Computed values

According to PBEsol, Sr4ZrTi3O12 (No. 47) (under 6 GPa) has an average electron effective mass of 0.58 m0. According to PET-OMat-S (machine-learned potential), CePd2Ga2 (No. 129) has a volume of 19 Å³ per atom.